Calculated properties

Compound	Case	Method	Remark	Result
gallium monoarsenide	arsenic-on-gallium antisite defect (AsGa), charge 0, atom: As with 4 As at 2.57 to 2.61 Å, part of the defect	PBEsol ΔSCF on r²SCAN geometries	such values missed their lab check; one k-point can split like atoms by about 0.3 eV; less sure, as charge may have moved towards the hole	binding-energy shift of the As 3d photoemission peak from its position in the defect-free material 0.66 eV
Al2O3-on-In0.5Ga0.5As heterostructure with (110) substrate orientation	As atom (bonded to 1 H at 1.52 Å, 2 Ga at 2.48 to 2.56 Å and 1 In at 2.67 Å; 1.1 Å into the In0.5Ga0.5As from the interface) in a stack	PBEsol ΔSCF on HSE06 geometries	atoms' shifts narrowly missed their lab check; one small model of the interface; the alloy is an ordered stand-in	As 3d XPS peak shift toward higher binding energy from the average position inside the In0.5Ga0.5As 0.48 eV; initial-state contribution to the As 3d core-level shift relative to the mean line inside the In0.5Ga0.5As 0.16 eV; electronic relaxation contribution to the As 3d BE shift from the average over interior arsenic atoms of the In0.5Ga0.5As 0.32 eV